First-principles data

1. TiAl7 in Fm-3m: r²SCAN net magnetic moment μ 0.00 Bohr magnetons per atom
2. Cs3Lu2Sc7Te12 in C2/m: r²SCAN+rVV10 net magnetic moment μ 0.00 Bohr magnetons per atom
3. BiAsSe3 in Pnma: HSE06+D3 net magnetic moment μ 0.00 Bohr magnetons per atom
4. Ca15Ru(O2)16 in I4/mmm: r²SCAN (remark: the magnetic order is undecided) net magnetic moment μ 0.08 Bohr magnetons per atom
5. Ba4AsO2 in R-3m: rev-vdW-DF2 net magnetic moment μ 0.00 Bohr magnetons per atom
6. MgCd8TeS8 in P-31m: r²SCAN net magnetic moment μ 0.00 Bohr magnetons per atom
7. Y3BiO7 in P-1: r²SCAN net magnetic moment μ 0.00 Bohr magnetons per atom
8. Hf7B10N2 in R-3m: r²SCAN net magnetic moment μ 0.00 Bohr magnetons per atom
9. In7Te8Cl5 in P321: r²SCAN+rVV10 net magnetic moment μ 0.00 Bohr magnetons per atom
10. V2Mo2O11 in Cc: r²SCAN net magnetic moment μ 0.00 Bohr magnetons per atom
11. BiMgSbO6 in P312: HSE net magnetic moment μ 0.00 Bohr magnetons per atom
12. scheelite-type hafnium germanate: r²SCAN+rVV10 net magnetic moment μ 0.00 Bohr magnetons per atom
13. In4Ga8O15(AsO4)2 in P321: r²SCAN+rVV10 net magnetic moment μ 0.00 Bohr magnetons per atom
14. Na2Th2Ir5Si5 in P4/nmm: r²SCAN net magnetic moment μ 0.00 Bohr magnetons per atom
15. Ba4Zr4O11 in P4/mmm: r²SCAN net magnetic moment μ 0.00 Bohr magnetons per atom
16. NiIr2Ge6 in Immm: r²SCAN net magnetic moment μ 0.00 Bohr magnetons per atom
17. NiInAlBr6 in P2_1/m: r²SCAN (remark: the magnetic order is undecided) net magnetic moment μ 0.22 Bohr magnetons per atom
18. Ti4Hg2C2N in P-3m1: r²SCAN net magnetic moment μ 0.00 Bohr magnetons per atom
19. BaLa2O4 in Fd-3m: HSE net magnetic moment μ 0.00 Bohr magnetons per atom
20. Be2B7N7Te2 in P3: r²SCAN net magnetic moment μ 0.00 Bohr magnetons per atom
21. Ba2CdZnTe4 in I-42m: r²SCAN+rVV10 net magnetic moment μ 0.00 Bohr magnetons per atom
22. KIr2ZnGe2 in P4/nmm: r²SCAN+rVV10 net magnetic moment μ 0.00 Bohr magnetons per atom
23. Ir2Sn2Sb in P6_3/mmc: r²SCAN net magnetic moment μ 0.00 Bohr magnetons per atom
24. Rb2ZnBeFeTe4 in C2/c: r²SCAN+rVV10 net magnetic moment μ 0.00 Bohr magnetons per atom
25. La7Al8ThO24 in R32: r²SCAN net magnetic moment μ 0.00 Bohr magnetons per atom
26. TbNi4In in F-43m: r²SCAN (remark: 4f moments left out) net magnetic moment μ 0.00 Bohr magnetons per atom
27. Ni13Pt11 in I4/mmm: r²SCAN net magnetic moment μ 0.66 Bohr magnetons per atom
28. lead hafnium oxide in P2_1/c: r²SCAN net magnetic moment μ 0.00 Bohr magnetons per atom
29. NiMoPS2 in P3m1: r²SCAN (remark: the magnetic order is undecided) net magnetic moment μ 0.08 Bohr magnetons per atom
30. BaMg2Pt3 in P6/mmm: r²SCAN net magnetic moment μ 0.00 Bohr magnetons per atom
31. Ta2NbTe2 in I4/mmm: r²SCAN+rVV10 net magnetic moment μ 0.00 Bohr magnetons per atom
32. Gd7GaNbV7O32 in Cm: HSE (remark: the magnetic order is undecided) net magnetic moment μ 0.15 Bohr magnetons per atom